We ran r2SCAN on HfSrP2 in R-3m, No. 166 and found that its V/N is 22.7 Å³ per atom.

When Al3Ru4W in Im-3m, No. 229 is calculated with r2SCAN, the V/N is 13.7 Å³ per atom.

When Be3Co2Hf in P6/mmm, No. 191 is calculated with PBE, the V/N is 11.1 Å³ per atom.

We ran r2SCAN on Ga3Co2Y in P6/mmm, No. 191 (no spin) and found that its V/N is 15.3 Å³ per atom.